1. OH-terminated amorphous SiO2 (4.1 OH nm⁻²), reaction O-[C5H15N2Si]* + Ru(EtCp)2 → O-Ru(EtCp)* + [C5H15N2Si]EtCp (Ru(EtCp)2 = bis(ethylcyclopentadienyl)ruthenium) at a full inhibitor layer of tris(dimethylamino)(methyl)silane (bound by SiMe(NMe2)3 + H* → SiC5H15N2* + C2H7N; 1.4 per nm²), 1.45 nm² cell, gas at 10 Pa: transition-state theory on optB88-vdW//r2SCAN+rVV10 (remark: not checked against measurements; from a constrained structure, not a true saddle; one patch of a glass that a learned potential made; the slab has a lower form; with estimated vibrations) log k (base 10, k in s⁻¹) for the surface reaction from the adsorbed state at 250 °C -35.1
2. monoclinic HZO (HfZrO4) (space group Pc), Mg on the Hf site, net spin 0 μB at charge 0 and 1 μB at charge -1: DFT-HSE06 (remark: the same atoms are lower as another defect; one charge is never the lowest (negative U); one vibration describes it poorly; from an extrapolated curve; such values missed their lab check) HR factor, q = 0, starting at the q = -1 geometry 39, HR factor, q = -1, starting at the q = 0 geometry 120
3. reaction Al(dmap)Cl2* → Al(dmap)Cl* + Cl* on Al-terminated θ-CuAl2(001), dmap: 1-dimethylamino-2-propoxide: RPBE//rev-vdW-DF2 (remark: this method puts whole depositions too far uphill) energy change of the surface reaction, each species adsorbed on its own -0.16 eV
4. Y in place of Hf at the head-to-tail 90° domain wall on (011) in polar orthorhombic (Pca21) Hf0.5Zr0.5O2, a twin that exchanges b and c, by the operation (a,c,b), cations ordered in planes that alternate along a, charge -1, defect at (0, 0, 0) of the non-polar parent's cell, one defect per 75 Å² of wall: PBEsol on r2SCAN+rVV10 geometries (remark: not checked against measurements; the periodic cell distorts the wall's potential step; a deeper place may be missing; uncorrected for its images' field, which can attract the wall) defect-to-DW binding energy (positive means attraction) 0.059 eV
5. Pbcn ZrO2 (100) slab in vacuum (5 cation layers), indexed on a 5.0 × 5.6 × 5.2 Å cell, bare: r2SCAN+rVV10 (remark: not checked against measurements; the Pbcn crystal isn't quite a minimum; it may have no barrier to the lower form; only metastable; the k-mesh can miss a band edge) average ionization potential of the two surfaces 7.33 eV, χ (mean of both faces) 3.31 eV, theoretical band-gap energy (counting any surface states) 4.02 eV
6. monoclinic hafnium oxide (space group P21/c), interstitial Ru atom, net spin 1 μB at charge +1 and 0 μB at charge 0: DFT-HSE06 (remark: such energies were too low in their lab check) vertical emission energy for recombination of a conduction band electron with the defect in charge state +1 0.91 eV, vertical optical transition energy for electron ionization at q = 0 2.74 eV
7. gas-phase dissociation Nb(NtBu)Cl2 → NbCl2 + NtBu: PBE0-D3(BJ)//ωB97X-D3(BJ) (remark: not checked against measurements) bond dissociation energy D_0 5.21 eV
8. Li and Sc co-doped wurtzite ZnO (25% and 25% of cation sites, respectively), stress-free, one quasi-random Zn24Li12Sc12O48 cell: DFT-PBEsol (remark: the same calculation in r2SCAN+rVV10 missed its lab check) ε_∞,⊥ 4.12, electronic contribution-only relative permittivity ε_∞,33, 3 ∥ c 4.24
9. Mg and Mo co-doped wurtzite AlN (12.5% and 4.17% of cation sites, respectively), stress-free, one quasi-random Al40Mg6Mo2N48 cell, single domain: DFT-r2SCAN (remark: the same calculation in r2SCAN+rVV10 missed its lab check) d33 8.3 pm/V, d31 -3.0 pm/V, d15 -2.3 pm/V, thin-film piezoelectric coefficient d33,f along c, substrate-clamped 6.09 pm/V
10. otherwise clean Si(001)-2×1, strained by −3.0% in its plane, reaction H* + H* → H2(g) (recombinative desorption) at the two atoms of one dimer (Si-H and Si-H), 2.22 nm² cell: RPBE//r2SCAN+rVV10 (remark: r2SCAN+rVV10 missed its lab check on barriers) activation energy barrier (E_a) 2.29 eV, reverse barrier from the adsorbed products 0.68 eV
11. WC-type WC (20-25) twin boundary: DFT-r2SCAN (remark: not checked against measurements) Griffith work of fracture of the perfect crystal on the boundary planes 9.76 J m⁻²
12. cubic calcium fluoride (CaF2) (space group Fm-3m), slip by 1/2[1-10] on the (111) plane, between atomic planes 0.79 Å apart, between its closer planes: PBEsol on r2SCAN geometries (remark: not checked against measurements; the crystal is soft or unstable, so it depends on the cell's height) unstable stacking energy, atoms relaxed only perpendicular to the fault plane 2227 mJ/m²
13. B4 zinc oxide, Zn vacancy defect adjacent to Li on the Zn site, in its lowest form at each charge: DFT-r2SCAN (remark: not checked against measurements) trace of the relaxation volume tensor for q = -1, E_F at the VBM -4.1 Å^3, ΔV_rel (q = -1, E_F = E_C) -5.8 Å^3, sensitivity of the defect formation energy to biaxial tensile strain in the (001) plane, charge state -1, electron chemical potential at the VBM 47 meV/%, strain derivative of the defect formation energy for uniaxial stress along [100] (tensile strain positive), charge state -1, E_F at the VBM, minimum over defect orientations 8 meV/%, max. dE_f/dε over orientations (uniaxial stress ∥ [100], tensile ε > 0, q = -1, E_F = E_VBM) 21 meV/%
14. amorphous-phase Rh2Si, melt-quenched: LDA on PBEsol geometries (remark: a learned potential made the glass) Fermi-level density of states 0.74 states/(eV atom), energy above the Pnma crystal 0.194 eV/atom
15. the gas-phase dissociative electron attachment e⁻ + ScCl2Br → ScClBr + Cl⁻: ωB97M-V//ωB97X-D3(BJ) (remark: not checked against measurements; unsure, as CCSD(T) disagrees) reaction threshold energy from thermochemistry at 0 K 1.46 eV
16. o-Hf0.5Zr0.5O2(100) on a-SiO2, O atom (bonded to 2 Zr at 2.02 to 2.11 Å and 1 Hf at 2.13 Å; 3.2 Å from the defect's centre; 1.9 Å into the orthorhombic Hf0.5Zr0.5O2 from the interface) at an O vacancy (charge -2; 0.3 Å into the orthorhombic Hf0.5Zr0.5O2 from the interface) in a stack: DFT-HSE06 (remark: one small model of the interface; the alloy is an ordered stand-in) oxygen partial atomic charge (IAO scheme, ground state) -0.75 e
17. hexagonal pentatitanium trisilicide (Ti5Si3) (space group P63/mcm), Li on the Si site, rich limits set by the pure elements or spontaneous vacancies, ignoring other compounds: PBEsol on r2SCAN geometries (remark: not checked against measurements) E_sol(Li), Ti-rich, μ_Li = E_bulk(Li) 1.46 eV, E_sol(Li), Si-rich, μ_Li = E_bulk(Li) 3.69 eV
18. the aqueous cleavage of the Sb-O bond of Sb(OH)2-OSb(OH)2 (a cluster model of the native oxide of a III-V compound of Sb) by HF with H3O⁺, 3 further explicit waters, etchant at 1 mol/L, its parts already together, associative path: PBE0-D3(BJ)/SMD//B3LYP-D4 (remark: this method missed its lab check; the change with temperature is unreliable; rough, as its top isn't a saddle) common logarithm of the transition-state theory (TST) rate per bond per second with 1 molar pre-associated etchant at 80 °C 8.6
19. layer of O(ads) on N-terminated ε-TaN(10-11), 1.12 nm² cell: r2SCAN+rVV10//rev-vdW-DF2 (remark: not checked against measurements; the surface itself rearranges; may be far too high, as forms that rebuild the surface were set aside) average formation energy per adsorbate with respect to O2 gas, 17.9 adsorbates/nm² -2.79 eV
20. a-SiCN:H with 21 at.% H (modeled as Si46N32C26H28), reaction Si-N + HF → Si-F + H-N of one molecule with one Si-N bond, at one 1.81 Å bond picked for a low transition state, with the attacked Si bonded to 2 N and 2 C, and the leaving N to 3 Si at angles of 95° and 130° to the bond, at the transition state: r2SCAN+rVV10 (remark: the glass is a bond-switching model; the highest of 2 saddles) imaginary frequency ν‡ with the rest of the glass network frozen 95 cm⁻¹, d(Si–N) between the attacked and leaving atoms 1.98 Å, distance between the attacked Si and the F of the molecule 2.55 Å, interatomic distance between the reacting molecule's F and the migrating H 1.60 Å, distance between the leaving-group nitrogen and the transferring hydrogen 1.05 Å
21. gas-phase dissociative ionization e⁻ + MoCl2(OMe) → MoCl(OMe)⁺ + Cl + 2 e⁻: ωB97M-V//ωB97X-D3(BJ) (remark: not checked against measurements) reaction threshold energy from thermochemistry at 0 K 11.67 eV
22. tetragonal (P42/nmc) phase of Hf0.5Zr0.5O2 with cation-site Gd on 3.12% of cation sites and anion-site F on 1.56% of anion sites, stress-free, one quasi-random Zr16Hf15GdO63F cell: DFT-HSE06 (remark: not checked against measurements) ⟨ε_∞⟩ 4.55
23. Sr5Ti4O13 member of the Ruddlesden-Popper homologous series, stress-free, space group Ccce, the ideal Ruddlesden-Popper cell's axes a ≤ b: r2SCAN+rVV10 (remark: this method missed its lab check; functionals disagree on whether it's polar; the soft mode is very sensitive to the pseudopotentials) soft-mode frequency ω_s in the a direction 48 cm⁻¹, soft-mode frequency (E ∥ b) 48 cm⁻¹, soft-mode frequency (E ∥ c) 174 cm⁻¹, soft-mode fraction of the ionic dielectric constant along a 0.40, proportion of the ionic dielectric response along b arising from the soft phonon 0.40, proportion of the ionic dielectric response along c arising from the soft phonon 0.13
24. gas-phase reaction MoOCl3 + SiH3N(CH3)2 → MoO(N(CH3)2)Cl2 + SiH3Cl: transition-state theory with Eckart tunneling on PW6B95-D3(BJ)//ωB97X-D3(BJ) (remark: not checked against measurements; overstated, as the saddle lies below the reactants) log₁₀[k_∞(100 °C)/(cm³ molec⁻¹ s⁻¹)] -13.0, log₁₀[k_∞(200 °C)/(cm³ molec⁻¹ s⁻¹)] -13.6, log₁₀[k_∞(300 °C)/(cm³ molec⁻¹ s⁻¹)] -14.0, log₁₀[k_∞(400 °C)/(cm³ molec⁻¹ s⁻¹)] -14.3